Q: What does r2SCAN meta-GGA give for Br_{i} migration in Ni2Si (#62) (Br on a Si site with the Si atom pushed out at rest, highest saddle for 3D diffusion, Br coordinated by 7 Ni and 2 Si, host Si and Ni displaced from lattice sites)?
A: The smallest ħω of the three localized Br modes in a rigid host lattice is 17 meV, the second-lowest of the three local vibrational mode energies of Br (host atoms fixed) is 23 meV and the highest vibrational mode energy ħω of Br (host atoms fixed) is 27 meV.